Compound; Method; Separation between the metal and substrate slabs [angstrom]
Pt3Sn(111) deposited on Mg2SiO4(100) (olivine structure); r2SCAN+rVV10; 2.27
CuAu(101) deposited on LaAlO3(10−10) (rhombohedral perovskite structure); r2SCAN+rVV10; 2.12
Bi(0001) on LiTaO3(11−20) (lithium niobate structure); r2SCAN+rVV10; 2.31
Pd(111) deposited on CaWO4(112) (scheelite structure); r2SCAN+rVV10; 1.61